DFT results

According to DD-r²SCAN + one-dimensional multiphonon theory with HSE06 coupling, the Al–In complex (Al(Ge)–In(Ge)) in alpha-Ge (spin-polarized, total moment 1 μB at charge state -1 and 0 μB at charge state -2) (remark: the pair isn't bound at some charges; the carrier changes its orbital on the way; such values missed their lab check badly, and real capture can be far faster) has a σn (direct multiphonon, 300 K, q = -1) of 3.1e-17 cm².
According to r²SCAN-D4/SMD//B3LYP-D4, the splitting of the Zn(OH)(H2O)2-OZn(OH)(H2O)2 cluster at its Zn-O linkage by H2PO4⁻ in aqueous medium (model for IGZO, ITO and other In, Ga, Zn or Sn oxides) (3 extra explicit H2O, [etchant] = 1 M, incoming ligand coordinates to the metal first) (remark: this method missed its lab check; in ωB97M-V/SMD it lies below a neighboring minimum, so is no barrier from that side; includes the metal's uptake of water; the metal may hold too few waters; forms with a further bridge, which can be much lower, were left out) has a relative Gibbs energy of TS2 (hydrogen transfer, 25 °C, separated reactants as zero) of -47.6 kJ/mol.
At the r²SCAN with half a core hole level, an O atom (neighbours Zn at 2.03 Å (which has 5 O), In at 2.15 Å (5 O), In at 2.16 Å (6 O), In at 2.21 Å (5 O)) in amorphous oxide with a metal composition of In:Ga:Zn = 5:1:6 (defect-free quenched configuration #5, spectral broadening 1 eV, measured ZnO peak used as the energy calibration standard) (remark: such values missed their lab check; a learned potential made the glass) shows an O K-edge absorption onset at a cross section of 0.25 Mb of 531.09 eV, an absorption-weighted mean photon energy ⟨E⟩ at the O K edge from 528 to 548 eV of 538.53 eV, an E_peak (O K-edge XAS, peak 1 of 4) of 533.2 eV, an O K-edge photoabsorption peak location (no. 2 of 4) of 537.1 eV, an energy position of peak 3 of 4 in the O K-edge absorption spectrum of 539.6 eV and an energy of the 4th of 4 peaks in the oxygen K-edge X-ray absorption spectrum of 541.1 eV.
At the PBEsol on HSE06 geometries level, the C–Ge complex (C(O)–Ge(Al)) in alpha-Al2O3 (charge +1, spin 1, about C1 symmetry, nucleus: Al with 5 O at 1.79 to 1.99 Å and 1 C at 2.19 Å, 2.19 Å from the atom with the most spin) shows a Voronoi spin population of the atom of 0.063 electrons.
At the r²SCAN+rVV10 level, one He atom in amorphous GeO2 network (most stable location in one simulation box, center-to-nearest-atom distance in undisturbed glass: 2.9 Å, shortest contact: He···O 2.93 Å) (remark: not checked against measurements; a learned potential made the glass) shows an incorporation energy relative to the isolated gas species (negative if bound) of -0.04 eV and a zero-point correction to the dissolution energy of 0.02 eV.
At the r²SCAN+rVV10 level, the band of the Si-O stretch of OH bonded to Si (mixed with the bend of OH bonded to Si; motion of the slab's own bonds; 8 modes per cell) at the reacting site before the step In-O-H* + HfCl4 → In-O-HfCl3* + HCl (earlier: InMe3 binds at O-H and loses Me as CH4, then H2O replaces the grafted group's Me with OH, releasing CH4 (twice)) on α-cristobalite SiO2(101) with 4.9 single silanols per nm² (1.6 nm² cell) (remark: such values missed their lab check in r2SCAN+rVV10) shows a harmonic band position averaged over modes with intensities as weights of 940 cm⁻¹ and a harmonic frequency of the deuterated isotopologue (D replacing H) of 891 cm⁻¹.
According to DFT-r2SCAN, the Be–O complex (Be(Ga)–O(As)) in cubic GaAs (defect charge of 0) has a Ga Bader charge averaged over 3 atoms located 2.9 Å from the center of the defect of 0.91 e, an As Bader charge averaged over 3 atoms located 3.0 Å from the center of the defect of -1.02 e, an As Bader charge averaged over 2 atoms located 4.0 Å from the center of the defect of -0.67 e, a Ga Bader charge averaged over 2 atoms located 5.0 Å from the center of the defect of 0.66 e, an As Bader charge averaged over 3 atoms located 5.1 Å from the center of the defect of -0.67 e and a Ga Bader charge averaged over 3 atoms located 5.1 Å from the center of the defect of 0.66 e.
According to rev-vdW-DF2, Ni substituted for one Si atom 5.4 Å below the Si-terminated C49-TiSi2(021) surface (b the longest axis and a the shortest) (remark: the real surface would probably be partly covered by its own adatoms; not fully relaxed) has a signed vertical distance of Ni above the clean slab's top atoms of -5.48 Å, a Ni off-centering distance of 0.13 Å, a shortest Ni–Si distance of 2.28 Å, a shortest Ni–Ti distance of 2.61 Å, a Bader charge on Ni of -0.76 e and a maximal displacement magnitude among host atoms of 0.27 Å.
According to DD-PBE0 on HSE06 geometries, Sr on the Hf site (Sr(Hf)) in HfZrO4 (No. 7) (polar orthorhombic phase, Hf and Zr in alternate (001) planes, charge -1, spin 1/2, about C1 symmetry, nucleus: Hf with 7 O at 2.04 to 2.25 Å, 3.15 Å from the atom with the most spin) (remark: this charge is never the stable one; the isotropic part lacks core polarization) has a ¹⁷⁷Hf isotropic hyperfine parameter a_iso of -6.01 MHz and a ¹⁷⁷Hf anisotropic hyperfine parameter b (A∥ = a + 2b) of -0.26 MHz.
At the PBEsol on HSE06 geometries level, the Al–Cd complex (Al(Ga)–Cd(Ga)) in wurtzite GaN (charge 0, spin 1/2, about Cs symmetry, nucleus: Ga with 4 N at 1.93 to 1.95 Å, 1.94 Å from the atom with the most spin, mean of 2 alike) shows a CQ(⁶⁹Ga) of 7.38 MHz and a Voronoi spin population of the atom of 0.000 electrons.
At the DFT-HSE06 level, the Al–P complex (Al(Si)–P(Si)) in sinoite (Si2N2O) (charge -1, spin 1/2, about C1 symmetry, nucleus: O with 1 P at 1.61 Å and 1 Al at 1.78 Å, 1.61 Å from the atom with the most spin) (remark: this charge is never the stable one) shows a ¹⁷O HFC principal value Aii (lowest in magnitude) of -49.9 MHz, an oxygen-17 hyperfine interaction tensor eigenvalue with the middle absolute value of -53.5 MHz, a ¹⁷O HFC principal value Aii (greatest in magnitude) of -149 MHz and a core spin-polarisation contribution to A_iso(¹⁷O) of 25.4 MHz.
According to r²SCAN with HSE06 band edges, Re on the Al site (Re(Al)) in MgAl2O4 spinel has a lowest stable charge state of -2 e.
According to PBEsol on r²SCAN geometries, dissolved Pt in Os (P63/mmc) (remark: the same calculation in r2SCAN missed its lab check on differences between solutes) has an equilibrium activation enthalpy of vacancy-assisted diffusion, with its most stable site as the zero of energy of 6.36 eV.
At the DFT-r2SCAN level, NiAl (CsCl prototype), Σ3 (111)[1-10] symmetric tilt grain boundary, Mg on Al site (area per solute atom of 0.57 nm²) (remark: not checked against measurements; the fracture surfaces are metastable) shows a Rice-Wang change in work of separation per solute atom, solute at its most stable site on either fracture surface (negative if embrittling) of -0.82 eV, a Δ(2γ_int), solute at its most stable site on either fracture surface of -0.23 J m-2 and a segregation energy at the free surface for the solute in its preferred site on either fracture surface, zero at a substitutional site in bulk NiAl (negative = segregates) of -1.15 eV.
According to DFT-r2SCAN, AlN (wurtzite), In content 4.17% and Y content 4.17% of cation sites (σ = 0, Al44In2Y2N48 SQS (one configuration), homogeneous P reversal, wurtzite → h-BN-like → inverted wurtzite) (remark: not checked against measurements) has a polarization reversal barrier of 249.5 meV per formula unit, an energy difference between the reversed and initial states at fixed dopant positions of 2.4 meV per formula unit and a spontaneous polarization Ps (half the switched charge along c) of 129.6 μC/cm2.
At the harmonic transition-state theory on RPBE//rev-vdW-DF2 level, the reaction Sc(N(CH3)2)* → Sc(CH3NCH2)* + H* on Sc/Si-terminated ScSi(010) (axes c < a < b) (remark: the barrier may be too low, as DFT didn't follow the whole path) shows a log10 of the forward rate constant in s⁻¹ at 200 °C of 6.7, a log10 of the forward rate constant in s⁻¹ at 300 °C of 7.7, a log10 of the forward rate constant in s⁻¹ at 400 °C of 8.5 and a common logarithm of the rate constant of the back reaction in s⁻¹ per site, at 300 °C and unit coverages of 4.2.
According to DFT-HSE06, S on the O site (S(O)) in monoclinic Ga2O3 (on O bonded to 3 Ga at 1.91 Å on average, magnetization 0 μB per cell at charge +2 and 1 μB per cell at charge +1) (remark: one charge is never the lowest (negative U)) has a transition level ε(2+/+) measured from the VBM of 2.07 eV and a transition level ε(2+/+) measured down from the CBM of 2.14 eV.
At the LDA on r²SCAN+rVV10 geometries level, t-PbZr0.5Ti0.5O3(001) (space group P4mm) between Rh-terminated RhAl(001) electrodes in short circuit (17 cation planes thick, ending in (Zr,Ti)O2, ordered alloy, CsCl-type RhAl strained to fit the film, abrupt single-domain model) (remark: not checked against measurements; the electrode is strained by up to 5.2%; carriers spilled into the film in r2SCAN+rVV10, so barriers and fields reflect a pinned band edge, not the interface) shows an electric field across the film thickness (negative when opposing the polarisation) of -3.8 MV/cm.
According to DFT-r2SCAN, a Ga atom (neighbours O at 1.84, 1.84 and 1.87 Å; H at 1.62 Å; nearest metal Ga at 3.01 Å; 1.62 Å from the defect) at an O vacancy holding one H (charge 0; as H on metal; the missing O was bonded to 1 In, 1 Ga and 2 Zn; nearest metals Ga at 2.0 Å, In at 2.1 Å, Zn at 2.1 Å, Ga at 2.9 Å and Zn at 3.3 Å) in a-InGaZnO4 obtained at a quenching rate of 3 K ps⁻¹ (remark: not checked against measurements; a learned potential made the glass; this method's Ga and In couplings were 30 to 70% too small in two measured radicals; the isotropic part lacks core polarization; this form is never the stable one in HSE06) has an isotropic component of the ⁶⁹Ga hyperfine coupling tensor of 142 MHz, a ⁶⁹Ga principal HFCC (smallest in magnitude) of 135 MHz, an intermediate-magnitude principal value of the ⁶⁹Ga hyperfine tensor of 136 MHz and a ⁶⁹Ga hyperfine principal value (largest in magnitude) of 155 MHz.
At the r²SCAN molecular dynamics level, a recoiling Te atom in Sb2Te3 (tetradymite structure, bonded to 3 Sb, 140-atom cell at 0 K, at r2SCAN+rVV10's lattice, kicked along [-0.48 1 -0.52 -0.01], 46° from pointing at a bonded neighbour, on a line that passes 0.2 Å from the Te atom 4.3 Å ahead, one trajectory after a recoil of 14.3 eV) shows a primary knock-on atom (PKA) kinetic energy Ek at a simulation time of 884.17 fs of 0.15 eV.
At the LAK on r²SCAN geometries level, an O atom (bonded to 2 In, 1 Ga and 1 Zn; 2.23 Å from the defect) at interstitial H (charge -1; as a hydroxyl; nearest metals Zn at 2.2 Å, Ga at 2.2 Å, In at 2.7 Å, Zn at 2.8 Å and Ga at 3.1 Å) in amorphous oxide with a metal composition of In:Ga:Zn = 1:2:1 (remark: such values missed their lab check; a learned potential made the glass; metals trap two of the electrons, and in HSE06 such forms are almost never as stable as charge +1; the sign means little, as η is near 1) shows an oxygen-17 quadrupolar coupling C_Q of 2.47 MHz.
According to DFT-r2SCAN, a Ga atom (neighbours O at 1.80, 1.81, 1.82 and 1.91 Å; nearest metal Ga at 2.81 Å; 2.28 Å from the defect) at an O vacancy (charge +2; the missing O was bonded to 1 In and 2 Ga; nearest metals Ga at 2.3 Å, Ga at 2.4 Å, In at 2.6 Å, Zn at 2.8 Å and Ga at 3.1 Å) in amorphous oxide with a metal composition of In:Ga:Zn = 2:3:1 (remark: not checked against measurements; a learned potential made the glass; includes a lasting rearrangement of the glass; without the cell's charged background, about 0.2 eV higher per unit of positive charge; with the core hole its sign may differ) has an initial-state ΔBE(Ga 1s) vs. the Ga mean in the defect-free film of -0.05 eV and a ΔEB(Ga 1s, initial state) with respect to the same site in the defect-free cell of 0.47 eV.
According to PBEsol ΔSCF on r²SCAN+rVV10 geometries, a Si atom (in Cl3Si; bonded to 3 Cl, and to O of the surface) of reacted SiCl4 (split into Cl3Si (on O) and Cl (with no bond to the surface)) on amorphous Ta2O5 with 4.7 OH per nm² (coverage 0.79 per nm²) (remark: its lab check passed, but had no case like this; one small patch, and a learned potential made the glass; the surface is metastable, as it has a lower form; other products may be lower) has a Si 2p3/2 BE (vs. E_vac of the adsorbate-free surface, one-point calibration to experiment) of 107.34 eV.
According to DFT-r2SCAN, palladium on the silicon site at the undissociated screw dislocation in Si (No. 227) (Burgers vector 1/2⟨110⟩, line along ⟨110⟩, core structure: glide set, reconstructed with a double period, one defect per 15.4 Å of line) has a Pd nearest-neighbour distance at the dislocation core (q = 0) of 2.37 Å, a Löwdin charge on Pd at the dislocation core in charge state 0 of 0.34 e, a distance r from the core center, most stable site, charge state 0 of 2.7 Å and an excess Voronoi volume of its most stable site in the clean dislocation core, for charge state 0 of 4.8 %.
At the DFT-r2SCAN level, the Mg–Zr complex (Mg(Al)–Zr(Al)) in wurtzite AlN (No. 186) (charge 0, atom: Zr with 5 N at 1.99 to 2.90 Å, part of the defect) shows a ground-state q_Bader(Zr) of 2.25 e.
According to r²SCAN ΔSCF, Sb on the Ga site (Sb(Ga)) in zinc blende GaP (No. 216) (charge 0, atom: P with 3 Ga at 2.39 Å and 1 Sb at 2.61 Å, 2.6 Å from the defect) (remark: such values missed their lab check, which had only other elements; one k-point can split like atoms by about 0.3 eV) has a P 2p core-electron binding energy shift (ΔCEBE) relative to the pristine lattice of 0.33 eV, an initial-state P 2p binding-energy shift with respect to the pristine crystal of 0.48 eV and a final-state term of the P 2p CLS (referenced to the defect-free bulk) of -0.15 eV.
According to RPBE ΔSCF on r²SCAN+rVV10 geometries, an N atom (in NH2; bonded to 2 H, and to 2 Cu of the surface) of the adsorbed product of the step NH3 → NH2* + H* (NH3 dissociates at a bond to H) on uncovered (110) face of copper (θ = 0.93 nm⁻²) (remark: not checked against measurements; the product may have lower forms) has a work-function-corrected N 1s binding energy shift vs. N with 3 bonded H neighbours in NH3 vapour (Φ of the adsorbate-free surface added) of -3.62 eV.
According to r²SCAN+rVV10, the band of the antisymmetric W-O stretch of O bonded to Si and three W (the lower in wavenumber of 2 such; one mode per cell) at the reacting site after the step SiMe3(NMe2) → SiMe3* + NMe2* on W(110)-(2×1)-O with O in threefold hollows at half-monolayer coverage (lateral cell size 1.1 nm²) (remark: not checked against measurements; the product may have lower forms) has an integrated IR absorption intensity per cell, polarised along the surface normal of 0.0 km/mol.
At the r²SCAN+rVV10 level, a free-standing (101) film of 6 cation layers cut from tetragonal (P42/nmc) HfO2 (indexed on a 3.6 × 3.6 × 5.2 Å cell, bare, doped with 2 Nd for Hf and 1 O vacancy per 45 Å² cell, dopants in the second cation layer) (remark: not checked against measurements; the doped film is only metastable) shows a mean doping-induced bond-vector change in cation layer 1 from the dopant-side face of 0.52 Å, a mean doping-induced bond-vector change in cation layer 2 from the dopant-side face of 0.39 Å, a mean doping-induced bond-vector change in cation layer 3 from the dopant-side face of 0.16 Å, a mean doping-induced bond-vector change in cation layer 4 from the dopant-side face of 0.07 Å, a mean doping-induced bond-vector change in cation layer 5 from the dopant-side face of 0.04 Å and a mean doping-induced bond-vector change in cation layer 6 from the dopant-side face of 0.02 Å.
At the r²SCAN ΔSCF level, a random atom in In-Zn-O in the amorphous phase (In:Zn at. ratio 5:1) (pristine) (remark: not checked against measurements; a learned potential made the glass) shows a mean In 3d core-level binding-energy shift over 14 sites (relative to the In mean in the defect-free film) of -0.07 eV, an In 3d binding energy minus its mean over In atoms in the defect-free film, lowest of 14 sites of -0.43 eV, an In 3d core-level shift (CLS) from the mean In 3d BE of the defect-free film, maximum across 14 sites of 0.32 eV, a 1-standard-deviation spread of the In 3d XPS chemical shift over 14 sites of 0.23 eV, a mean shift in In 3d core-electron binding energy (ΔCEBE) across the 3 sites whose first coordination shell is 5 O, measured from the In average in the defect-free film of 0.07 eV and a mean shift in In 3d core-electron binding energy (ΔCEBE) across the 11 sites whose first coordination shell is 6 O, measured from the In average in the defect-free film of -0.11 eV.
According to DFT-r2SCAN, the recoil ejection of Cl from the surface of clean Mo(100) surface after addition of 20.2 Cl/nm² (Cl bonded to 1 surface Mo atom and 2.27 Å lower than the highest atom, initial velocity along the outward normal, 0.79 nm² supercell, T = 0 K) has a pre-recoil Cl–Mo bond distance between the kicked species and the surface of 2.31 Å, a net atomic charge from Bader analysis of the Cl atom about to be kicked of -0.51 e and a mean Bader charge ⟨q_Mo⟩ of its bonding partners before the recoil of 1.21 e.
According to r²SCAN+rVV10, the reaction O-H* + Hf(NMe2)4 → O-Hf(NMe2)3* + HNMe2 (first ligand exchange) on hydroxylated m-HfO2(-111) with 2.3 terminal OH, 2.3 bridging OH and 2.3 H2O per nm² (periodic cell with a 1.31 nm² cross section) (remark: includes a rearrangement of the surface) has a ZPE correction to E_ads (before reaction) of -0.01 eV.